Computed values

compound	symmetry	system	theory	remark	result
HgSnAs2	Cm	-	r2SCAN	doubtful	near-Fermi-level density of states (DOS, window half-width ≈ 0.4 eV) 0.180 states/eV per atom
MnTaMoIr	P4/nmm	-	rVV10	-	near-Fermi-level density of states (DOS, window half-width ≈ 0.4 eV) 0.851 states/eV per atom; spin polarization near EF 48.14 %; largest local spin magnetic moment μ_spin 2.914 μB; MCA energy (positive for easy-axis anisotropy) 0.233 meV/atom; MAE density (easy axis if positive) 2.397 MJ/m³; μ_orb of the most magnetic element 0.081 μB
C12H36Br2P4Tc	I-42m	1 GPa	r2SCAN+rVV10	-	near-Fermi-level density of states (DOS, window half-width ≈ 0.4 eV) 0.051 states/eV per atom; spin polarization near EF -99.18 %; largest local spin magnetic moment μ_spin 0.817 μB
PtNi3S6	R-3	R-3 order with 12% unlike pairs	HSE06	-	near-Fermi-level density of states (DOS, window half-width ≈ 0.4 eV) 0.438 states/eV per atom
VPt3S8	C2/m	-	r2SCAN+rVV10	-	near-Fermi-level density of states (DOS, window half-width ≈ 0.4 eV) 0.305 states/eV per atom; spin polarization near EF 53.81 %; largest local spin magnetic moment μ_spin 1.408 μB
VSn3Se8	P2/m	-	v2-sregTM	-	near-Fermi-level density of states (DOS, window half-width ≈ 0.4 eV) 0.402 states/eV per atom; spin polarization near EF 43.51 %; largest local spin magnetic moment μ_spin 1.146 μB
EuPd6Bi	Cmmm	-	PBEsol	-	near-Fermi-level density of states (DOS, window half-width ≈ 0.4 eV) 1.434 states/eV per atom; spin polarization near EF 70.40 %; largest local spin magnetic moment μ_spin 6.488 μB
VZr2NbO8	Cmm2	-	PBEsol	-	near-Fermi-level density of states (DOS, window half-width ≈ 0.4 eV) 0.317 states/eV per atom; spin polarization near EF 96.31 %; largest local spin magnetic moment μ_spin 1.649 μB